Within r2SCAN meta-GGA, P substituting for Sb in ZnSnSb2 (space group I-42d) (1 in 16) is found to have an average bond length at the dopant site (4 nearest neighbors) of 2.509 Å and a per-atom volume change ΔV/V_0 of -2.009 %.
Within r2SCAN meta-GGA, Te(S) (next to 2 Ag and 2 As) in Ag₂AsS₃ (space group Cm, monoclinic) (on 1 of 15 sublattice sites) (remark: doubtful: the cells may differ in a second way, such as a distortion that only some of them made, so their differences needn't come from the stated change) is found to have an average bond length at the dopant site (4 nearest neighbors) of 2.765 Å.
Bi(Ni) in HfNi₂Si₂ (space group I4/mmm, tetragonal) (25% Bi-doped) was studied in r2SCAN meta-GGA, where its average bond length at the dopant site (4 nearest neighbors) equals 2.851 Å and its per-atom volume change ΔV/V_0 equals 19.55 %.
Within r2SCAN meta-GGA, Ga(Cd) in MgCd₃Te₄ (space group P4̄3m, cubic) (on 1 of 12 sublattice sites) (remark: doubtful: the k-mesh, or the interpolation on it, may be too coarse) is found to have an average bond length at the dopant site (4 nearest neighbors) of 2.796 Å.
Within r2SCAN meta-GGA, Ru substituting for Bi in Bi2O2Se (space group I4/mmm) (1 in 18) (remark: doubtful: the run may have ended in a false, metastable or unconverged electronic or spin state) is found to have an average bond length at the dopant site (4 nearest neighbors) of 2.612 Å.
Within r2SCAN meta-GGA, Bi(Mg) in Mg₂CdZn₂Te₅ (space group I4̄m2, tetragonal) (on 1 of 6 sublattice sites) (remark: doubtful: the cells may differ in a second way, such as a distortion that only some of them made, so their differences needn't come from the stated change) is found to have an average bond length at the dopant site (4 nearest neighbors) of 3.127 Å.
Sn(S) (site 7 of 7) in Ag₄CdGe₂S₇ (space group Cc, monoclinic) (on 1 of 14 sublattice sites) was studied in HSE06 hybrid DFT, where its average bond length at the dopant site (4 nearest neighbors) equals 2.729 Å and its per-atom volume change ΔV/V_0 equals 0.824 %.
Within GGA-PBEsol, Cu substituting for Si in SiC2N4 (space group Pn-3m) (1 in 4) is found to have an average bond length at the dopant site (4 nearest neighbors) of 1.888 Å and a per-atom volume change ΔV/V_0 of 0.003 %.
N(O) (next to 1 As and 3 H) in NaH₄AsO₅ (space group P2₁/m, monoclinic) (10% N-doped) was studied in GGA-PBEsol (remark: doubtful), where its average bond length at the dopant site (4 nearest neighbors) equals 1.607 Å.
Within HSE06 hybrid DFT, Te(Si) (site 1 of 2) in SiO₂ (space group C2/c, monoclinic) (on 1 of 12 sublattice sites) is found to have an average bond length at the dopant site (4 nearest neighbors) of 1.953 Å and a per-atom volume change ΔV/V_0 of 3.018 %.
Sn substituting for Ga (site 1 of 3) in Ga3Al5N7As (space group Cm) (1 in 6) was studied in r2SCAN meta-GGA (remark: doubtful: the result may have an error that comes from the set-up or the analysis), where its average bond length at the dopant site (4 nearest neighbors) equals 2.350 Å.
Within HSE06 hybrid DFT, H(O) (4-fold site) in ferroelectric orthorhombic HfO₂ (12.5% H-doped) (remark: doubtful: the result may have an error that comes from the set-up or the analysis) is found to have an average bond length at the dopant site (4 nearest neighbors) of 2.192 Å.
Within r2SCAN meta-GGA, Br(S) (site 2 of 3) in enargite-type Cu₃SbS₄ (on 1 of 16 sublattice sites) (remark: doubtful: a label or description may not fit the structure that was computed) is found to have an average bond length at the dopant site (4 nearest neighbors) of 2.659 Å.